First-principles data

Crystal  Symmetry  System  Functional  Result
W$_2$HBr$_5$  Amm2  -  r2SCAN+U+rVV10  density 5.70 g/cm³; energy above competing phases 104 meV/atom
Hf$_3$CoN  Cmcm  -  r2SCAN+rVV10  density 13.18 g/cm³; energy above competing phases -23 meV/atom; cohesive energy 7.01 eV/atom; states at Fermi level 0.36 per eV per atom
Ba2SrNb2O8  C2/m  -  r2SCAN  density 5.17 g/cm³; cohesive energy 6.34 eV/atom
NbCoB  P4/nmm  -  r2SCAN  density 8.17 g/cm³; energy above competing phases 96 meV/atom; cohesive energy 6.25 eV/atom; states at Fermi level 0.75 per eV per atom
Cu$_2$Be$_7$Te$_8$  P$\bar{4}$m2  -  r2SCAN  density 5.38 g/cm³; energy above competing phases 57 meV/atom; cohesive energy 3.43 eV/atom
LiY$_2$CuTe$_4$  R3m  -  r2SCAN  density 5.50 g/cm³; energy above competing phases 21 meV/atom; cohesive energy 4.14 eV/atom
Li$_3$LaSb$_2$  P$\bar{3}$m1  spin polarisation off  r2SCAN+rVV10  density 4.86 g/cm³; cohesive energy 3.47 eV/atom
zinc metagermanate ilmenite  -  -  r2SCAN  density 6.26 g/cm³; energy above competing phases 10 meV/atom; cohesive energy 4.53 eV/atom